First-principles data

- cesium hexabromoselenate (Cs<sub>2</sub>SeBr<sub>6</sub>) (Fm-3m, #225), +2.4% strain along the [111] axis, no transverse cell relaxation: PBEsol elastic strain energy 1.100 meV per atom, σ (uniaxial, tension positive) 0.468 GPa
- CdCl2-type cobalt chloride, -0.8% [11-20] uniaxial strain: rVV10 cell length c 17.08 angstrom, volumetric mass density 3.464 g/cc, average distance from each atom to its closest neighbor 2.449 angstrom, minimum first-shell distance around Cl 2.449 angstrom, d<sub>max</sub> from Cl to its first coordination shell 2.461 angstrom, mean ε<sub>trans</sub> 0.250 % [measured: unstrained CoCl2 (CdCl2 type, R-3m): a = 3.553, c = 17.41 Å (298 K); unstrained CoCl2 (hexagonal, R-3m): density 3.36 g/cm³ (298 K)]
- Cs<sub>2</sub>BaSnBr<sub>5</sub>Cl (Amm2, #38): MACE-MPA-0 (machine-learned potential) lowest zone-centre optic mode frequency (negative when imaginary) -57.51 cm-1
- Al<sub>2</sub>ZrO<sub>5</sub> (Cmcm, #63), (001) biaxial strain, ε = +3%: LAK harmonic average of the effective mass of holes over crystal directions 1.140 m_e
- Ag<sub>2</sub>CuSn (P3m1, #156): PBE (remark: doubtful) Fermi-surface average of v<sub>F</sub> 9.663 10⁵ m/s
- hafnium silicon telluride (HfSiTe) (P4/nmm, #129): PBEsol (remark: without LO-TO splitting) highest-frequency Γ mode without LO–TO splitting 323 cm-1
- GeSiO<sub>4</sub> (C2, #5), +1.5% (001) biaxial strain, out-of-plane dimension fixed: PBE calculated E<sub>g</sub> (direct) 4.145 eV
- VMoSi (P-62m, #189), at 3 GPa: PBE D(E) averaged from about 0.2 eV below to about 0.2 eV above E<sub>F</sub> 0.501 states/eV per atom